Simulation summary

Q: What does r2SCAN-D4//ωB97X-D3(BJ) give for gaseous Fe(chd)(CO)3⁺ (doublet, cation of: tricarbonyl(1,3-cyclohexadiene)iron)?
A: The relative electronic energy of the quartet state (doublet = 0) is 1.19 eV.